DFT results

When the reaction cyclo[CH(SiI3)CHCHCHCH]* → cyclo[CH(SiI2)CHCHCHCH]* + I* on Si-terminated C49-TiSi2(021) (axes a < c < b) is calculated with RPBE//rev-vdW-DF2 (remark: the reactant is unbound in this method, so this means little), the E_TS − E_IS, with the adsorbed reactant as initial state is 0.60 eV.
When gaseous AlH2Br (p = 10 Pa, p(N2) = 100 Pa) is calculated with unimolecular rate theory on ωB97M-V//PBE0-D3(BJ) (remark: this method missed its lab check on main-group rates), the log10 of the total unimolecular decomposition rate constant in s⁻¹ at 100 °C, one-step channels is -27.8, the log10 of the total unimolecular decomposition rate constant in s⁻¹ at 200 °C, one-step channels is -19.6, the log10 of the total unimolecular decomposition rate constant in s⁻¹ at 300 °C, one-step channels is -14.2 and the log10 of the total unimolecular decomposition rate constant in s⁻¹ at 400 °C, one-step channels is -10.5.
When HfCl4 adsorbed on a full inhibitor layer of aniline (bound by aniline + OH* → C6H6N* + H2O; 2.7 per nm²) on amorphous MoO3, OH coverage 4.1 nm⁻² (native MoOx model) (lateral cell area: 1.46 nm²) is calculated with r²SCAN+rVV10 (remark: one patch of a glass that a learned potential made), the shortest distance from the molecule's Hf to the surface's O is 2.15 angstrom, the vertical distance of the precursor's Hf above the undisturbed layer's highest heavy atom is -1.7 angstrom and the net Bader charge on the adsorbed molecule is -0.08 e.
We ran PBE0-D3(BJ)/SMD//B3LYP-D4 on the aqueous Si(OH)2F-OSiH3 + HF reaction (Si–O cleavage, SiO2 cluster model) (with 3 extra explicit water molecules and 1 M etchant, via an associative route) (remark: this method missed its lab check; in ωB97M-V/SMD it lies below a neighboring minimum, so is no barrier from that side) and found that its G_rel of the 2nd TS (H transfer, 25 °C, reference: reactants at infinite separation) is 32.6 kJ/mol.
When the aqueous half-reaction [SnCl3(OH)3]²⁻ + 2 H⁺ + 2 e⁻ ⇌ [SnCl3(OH)]²⁻ + 2 H2O is calculated with ωB97M-V/SMD//B3LYP-D4 with 12 explicit outer waters (remark: the method's mean absolute error on like measurements is 0.19 V; a species often fell apart among outer waters), the standard reduction potential E° versus the standard hydrogen electrode is 0.18 V.
We ran PBE0-D3(BJ) on the gas-phase reaction Pt(PF3)4 → Pt(PF3)3 + PF3 (remark: not checked against measurements) and found that its reaction enthalpy at 298 K is 123.1 kJ/mol and its ΔS_reaction (T = 298 K, P = 1 bar) is 226 J/(mol K).
When gaseous CaI (name: calcium monoiodide) is calculated with ωB97X-D3(BJ), the Ca partial atomic charge (Hirshfeld) is 0.38 e, the I partial atomic charge (Hirshfeld) is -0.38 e, the unpaired spin population on calcium from Hirshfeld analysis is 0.96 and the unpaired spin population on iodine from Hirshfeld analysis is 0.04.
We ran r²SCAN ΔSCF on r²SCAN+rVV10 geometries on a surface In atom (bonded to 4 O, and to Cl of the adsorbate; 1.1 Å below the adsorbate-free surface's top heavy atom) beside intact adsorbed AlCl3 on clean amorphous InGaZnO4 (coverage 0.86 × 10¹⁴ cm⁻²) (remark: its lab check passed, but had no case like this; one small patch, and a learned potential made the glass; its calibration, in a metal, may not carry over) and found that its BE(In 3d5/2) relative to E_vac of the surface prior to adsorption (single-line experimental calibration) is 450.53 eV.
When tetragonal (P42/nmc) HfO2 with Sr on 6.25% of the cation sites and compensating vacancies on 3.12% of the O sites, with the dopants filling adjacent cation planes in turn, normal to the polar phase's b axis (stress-free, Hf30Sr2O62 cell) is calculated with LDA (remark: the same calculation in r2SCAN+rVV10 missed its lab check; the tetragonal cell is distorted, and is tetragonal only on average), the relative energy with respect to the ferroelectric Pca2_1 phase is -23.2 meV per formula unit.
When the 180° domain wall on (10-10) in wurtzite ZnS (the zigzag inversion boundary IDB*) is calculated with r²SCAN+rVV10 (remark: this method missed its lab check), the normal expansion at the domain wall, δ_⊥ is 7 pm.
When adsorbed atomic S on the (111) surface of Ni in Fm-3m (unreconstructed, with the A step (close-packed, with a square microfacet), on the vicinal (557) surface with terraces 12.0 Å wide, one S per 7.3 Å of step, with S at the step, bonded to 2 Ni of the step's foot, 2 Ni of the step's edge and 1 Ni of the terrace) is calculated with RPBE on rescaled PBEsol geometries (remark: not checked against measurements), the energy relative to the most stable terrace site is -0.36 eV.
We ran ωB97X-D3(BJ) on gaseous LiBr⁺ (doublet, cation of: lithium bromide) and found that its Li–Br distance is 2.492 angstrom.
We ran harmonic transition-state theory on rev-vdW-DF2 on the surface reaction chd(ads) → cyclo[CH2CHCHCHCHCH](ads) + H(ads) on W(110) (chd: 1,3-cyclohexadiene) (remark: this method missed its lab check on barriers) and found that its log10 k_f(200 °C) in s⁻¹ is 11.7, its log10 k_f(300 °C) in s⁻¹ is 12.0, its log10 k_f(400 °C) in s⁻¹ is 12.2, its log10 of the reverse reaction rate per site in s⁻¹ at unit coverages and 300 °C is 5.4 and its log10 of the reaction probability per gas-surface collision at 300 °C is 0.0.
When the gas-phase dissociation SiCl(NH3) → SiCl + NH3 is calculated with CCSD(T)//ωB97X-D3(BJ) (remark: not checked against measurements), the BDE(0 K) is 0.81 eV.
When Al-site As in wurtzite aluminium nitride in P63mc (most stable geometry for each charge state) is calculated with HSE06 (remark: not checked against measurements), the P_min (q = 0), lowest principal value of the elastic dipole tensor P_ij (P > 0 for expansion) is 5.2 eV, the second-largest principal component of the elastic dipole tensor for charge state 0 (positive if the defect expands the lattice) is 5.2 eV and the largest eigenvalue of the defect force-dipole tensor at charge 0 (positive when the defect expands the lattice) is 16.6 eV.
When a pair of neutral S and Y atoms in vacuum (most stable electronic state found, E = 0 for the dissociated atoms) is calculated with scalar-relativistic LDA (remark: not checked against measurements), the pair interaction energy at an interatomic distance of 0.5 Å is 1195.3 eV, the pair interaction energy at an interatomic distance of 0.6 Å is 677.8 eV, the pair interaction energy at an interatomic distance of 0.7 Å is 420.3 eV, the pair interaction energy at an interatomic distance of 0.8 Å is 273.9 eV, the pair interaction energy at an interatomic distance of 0.9 Å is 179.8 eV and the pair interaction energy at an interatomic distance of 1 Å is 116.6 eV.
When a Ga atom (neighbours O at 1.83, 1.84 and 1.90 Å; H at 1.79 Å; nearest metal Ga at 2.97 Å; 1.79 Å from the defect) with the most spin in its sphere at an O vacancy holding two H (charge +1; as H2; the missing O was bonded to 4 Ga; nearest metals Ga at 1.9 Å, Ga at 2.2 Å, Ga at 2.3 Å, Ga at 2.3 Å and Ga at 3.3 Å) in amorphous In-Ga oxide (In:Ga = 1:2) is calculated with HSE06 on r²SCAN geometries (remark: a learned potential made the glass; this form is never the stable one in HSE06), the s-projected atomic spin population (PAW sphere) is 0.092 electrons, the atomic p spin population (PAW sphere) is 0.102 electrons and the d-projected spin population within the atomic PAW sphere is 0.011 electrons.
We ran optB88-vdW//rev-vdW-DF2 on the reaction CuO(Cp)* → Cu(Cp)* + O* on Cu(111) (remark: the same calculation in rev-vdW-DF2 missed its lab check; the saddle has no imaginary mode on a rigid slab) and found that its E_TS − E_IS, with the adsorbed reactant as initial state is 0.30 eV.
When an Al atom (bonded to 4 O at 1.78 to 1.92 Å; 2.1 Å from the defect's centre; 0.1 Å into the amorphous Al2O3 from the interface) at an O vacancy (charge +2; 0.6 Å into the amorphous ZrO2 from the interface) in a stack of amorphous ZrO2 on an amorphous Al2O3 substrate is calculated with r²SCAN ΔSCF on HSE06 geometries (remark: atoms' shifts narrowly missed their lab check; one small model of the interface; includes a wider rearrangement of the stack; the frozen core made Al's shifts 12% off in test molecules), the Al 2p CLS vs. mean BE inside defect-free a-Al2O3 is 1.33 eV.
When the gas-phase reaction MgCp(CF3) → MgCp + CF3 is calculated with a collision-limit estimate on PBE0-D3(BJ) (remark: not checked against measurements), the upper-limit estimate of log10(k_∞ / s⁻¹) at T = 200 °C is -12.0, the upper-limit estimate of log10(k_∞ / s⁻¹) at T = 300 °C is -6.8 and the upper-limit estimate of log10(k_∞ / s⁻¹) at T = 400 °C is -3.2.
We ran PBE0-D3(BJ)//ωB97X-D3(BJ) on gaseous CHBr (name: bromomethylene) (remark: a ground state's spin is unsure) and found that its E_el(S = 1) − E_el(S = 0) is -0.05 eV.
When interstitial As in c-boron monophosphide is calculated with r2SCAN, the nearest-neighbour As–B distance, charge state +1 is 1.91 angstrom, the nearest-neighbour As–B distance, charge state 0 is 1.91 angstrom and the nearest-neighbour As–B distance, charge state -1 is 1.92 angstrom.
We ran rev-vdW-DF2 on the reaction Ru(CH2CHCH2)2(cod)* → Ru(CH2CHCH2)2* + cod* on Ru(0001) (cod: 1,5-cyclooctadiene) (remark: this method missed its lab check; it probably has a faster way to split; only an estimate, as no saddle converged) and found that its E_TS − E_IS, with the adsorbed reactant as initial state is 1.65 eV and its energy of the activated complex relative to the reactant in the gas phase is 0.19 eV.
We ran ωB97X-D3(BJ) on gaseous AlBr3(CO)⁻ (doublet, anion of: tribromo(carbonyl)aluminium) and found that its highest bromine atomic spin population (Hirshfeld) is 0.04 and its Hirshfeld ρ_s(CO ligand) is 0.80.